Simulation summary

Formula & Symmetry & System & Functional & Remark & Result \\
\hline
Ni2W & #71 & neutral vacancy on the tungsten sublattice, 27-atom cell & r2SCAN meta-GGA & - & mean outward shift of the defect site's first shell of neighbours -0.037 Å; largest shift of a host atom 0.194 Å \\
Zn2SnMgO4 & #8 & gold substituting for zinc (site 2 of 2), 1 in 8 & DFT-LDA & doubtful: it includes the strain energy of another functional's geometry & substitution energy 3.68 eV \\